Computed values

Calculations on the Ca-Y-Co compound CaYCo [C2/m, No. 12] with DFT (r2SCAN) yield a free-carrier plasma frequency of 1.82 eV, an rms band velocity at the Fermi level of 2.28 ×10⁵ m/s, a λ × ρ_0 of 38.7 ×10⁻¹⁶ Ω m², an ω_p,min of 1.60 eV, a maximum plasma frequency of 2.08 eV and a ρ × λ (best axis) of 30.1 ×10⁻¹⁶ Ω m².
Calculations on the Hf-Ta-Nb compound HfTaNb₆ [Amm2, No. 38] with DFT (r2SCAN) yield a free-carrier plasma frequency of 5.95 eV, an rms band velocity at the Fermi level of 4.27 ×10⁵ m/s, a λ × ρ_0 of 6.71 ×10⁻¹⁶ Ω m², an ω_p,min of 5.49 eV, a maximum plasma frequency of 6.52 eV and a ρ × λ (best axis) of 5.44 ×10⁻¹⁶ Ω m².
With DFT (r2SCAN), we obtain for the Sc-Zr-Ru compound Sc₂ZrRu [Imm2, No. 44] a free-carrier plasma frequency of 3.50 eV, an rms band velocity at the Fermi level of 3.59 ×10⁵ m/s, a λ × ρ_0 of 15.0 ×10⁻¹⁶ Ω m², an ω_p,min of 3.25 eV, a maximum plasma frequency of 3.83 eV and a ρ × λ (best axis) of 12.0 ×10⁻¹⁶ Ω m².
With DFT (r2SCAN), we obtain for the Nb-V-Mn compound NbVMn₂ [Fm3̄m, No. 225] a free-carrier plasma frequency of 5.32 eV, an rms band velocity at the Fermi level of 5.11 ×10⁵ m/s, a λ × ρ_0 of 9.34 ×10⁻¹⁶ Ω m² and a current spin polarization of 14 %.
With r2SCAN+rVV10, we obtain for the indium hafnium telluride InHfTe₂ [P3̄m1, No. 164] a free-carrier plasma frequency of 3.84 eV, an rms band velocity at the Fermi level of 6.76 ×10⁵ m/s, a λ × ρ_0 of 23.3 ×10⁻¹⁶ Ω m², an ω_p,min of 3.25 eV, a maximum plasma frequency of 4.10 eV and a ρ × λ (best axis) of 20.3 ×10⁻¹⁶ Ω m².
With r2SCAN+rVV10, we obtain for the Ba-Sr-Zn-Ga compound Ba₂SrZn₂Ga₂ [R3̄m, No. 166] a free-carrier plasma frequency of 2.26 eV, an rms band velocity at the Fermi level of 3.41 ×10⁵ m/s, a λ × ρ_0 of 36.1 ×10⁻¹⁶ Ω m², an ω_p,min of 1.94 eV, a maximum plasma frequency of 2.40 eV and a ρ × λ (best axis) of 32.5 ×10⁻¹⁶ Ω m².
With DFT (r2SCAN), we obtain for the technetium phosphide Tc₃P [I4̄2m, No. 121] a free-carrier plasma frequency of 1.83 eV, an rms band velocity at the Fermi level of 1.62 ×10⁵ m/s, a λ × ρ_0 of 26.6 ×10⁻¹⁶ Ω m², an ω_p,min of 1.70 eV, a maximum plasma frequency of 2.06 eV and a ρ × λ (best axis) of 22.4 ×10⁻¹⁶ Ω m².
Calculations on the Ca-Ir-In-Ga compound CaIrIn₃Ga [Pmma, No. 51] with DFT (r2SCAN) yield a free-carrier plasma frequency of 3.42 eV, an rms band velocity at the Fermi level of 7.17 ×10⁵ m/s, a λ × ρ_0 of 31.2 ×10⁻¹⁶ Ω m², an ω_p,min of 2.64 eV, a maximum plasma frequency of 4.43 eV and a ρ × λ (best axis) of 19.5 ×10⁻¹⁶ Ω m².
With DFT (r2SCAN), we obtain for BiVSe2 [C2] a free-carrier plasma frequency of 3.79 eV, an rms band velocity at the Fermi level of 9.70 ×10⁵ m/s, a λ × ρ_0 of 34.1 ×10⁻¹⁶ Ω m², an ω_p,min of 0.57 eV, a maximum plasma frequency of 4.83 eV and a ρ × λ (best axis) of 22.2 ×10⁻¹⁶ Ω m².
Calculations on SrPdIn [C2/m] with DFT (r2SCAN) yield a free-carrier plasma frequency of 4.07 eV, an rms band velocity at the Fermi level of 6.07 ×10⁵ m/s, a λ × ρ_0 of 19.9 ×10⁻¹⁶ Ω m², an ω_p,min of 2.55 eV, a maximum plasma frequency of 5.23 eV and a ρ × λ (best axis) of 12.4 ×10⁻¹⁶ Ω m².
Calculations on the strontium antimonide Sr₃Sb [Pnma, No. 62] with r2SCAN+rVV10 yield a free-carrier plasma frequency of 0.84 eV, an rms band velocity at the Fermi level of 1.93 ×10⁵ m/s, a λ × ρ_0 of 143 ×10⁻¹⁶ Ω m², an ω_p,min of 0.56 eV, a maximum plasma frequency of 1.07 eV and a ρ × λ (best axis) of 99.7 ×10⁻¹⁶ Ω m².
Calculations on the magnesium rhodium aluminum boride Mg₂Rh₅AlB₂ [P4/mbm, No. 127] with DFT (r2SCAN) yield a free-carrier plasma frequency of 4.23 eV, an rms band velocity at the Fermi level of 5.89 ×10⁵ m/s, a λ × ρ_0 of 16.8 ×10⁻¹⁶ Ω m², an ω_p,min of 3.36 eV, a maximum plasma frequency of 5.58 eV and a ρ × λ (best axis) of 9.61 ×10⁻¹⁶ Ω m².
Calculations on the Ca-Co-Ga compound CaCo₂Ga₂ [I4/mmm, No. 139] with DFT (r2SCAN) yield a free-carrier plasma frequency of 1.75 eV, an rms band velocity at the Fermi level of 2.82 ×10⁵ m/s, a λ × ρ_0 of 47.0 ×10⁻¹⁶ Ω m², an ω_p,min of 0.76 eV, a maximum plasma frequency of 2.08 eV and a ρ × λ (best axis) of 33.7 ×10⁻¹⁶ Ω m².
Calculations on the Ti-Pd-Au compound Ti₆PdAu [Pm3̄, No. 200] with DFT (r2SCAN) yield a free-carrier plasma frequency of 2.12 eV, an rms band velocity at the Fermi level of 1.90 ×10⁵ m/s and a λ × ρ_0 of 22.3 ×10⁻¹⁶ Ω m².
With DFT (r2SCAN), we obtain for the Mg-Pt-In compound Mg₈Pt₂In [C2/m, No. 12] a free-carrier plasma frequency of 5.07 eV, an rms band velocity at the Fermi level of 7.93 ×10⁵ m/s, a λ × ρ_0 of 16.2 ×10⁻¹⁶ Ω m², an ω_p,min of 4.44 eV, a maximum plasma frequency of 5.68 eV and a ρ × λ (best axis) of 13.7 ×10⁻¹⁶ Ω m².
With DFT (r2SCAN), we obtain for beta-AuSe [C2/m] a free-carrier plasma frequency of 1.70 eV, an rms band velocity at the Fermi level of 4.90 ×10⁵ m/s, a λ × ρ_0 of 99.1 ×10⁻¹⁶ Ω m², an ω_p,min of 0.75 eV, a maximum plasma frequency of 2.73 eV and a ρ × λ (best axis) of 40.9 ×10⁻¹⁶ Ω m².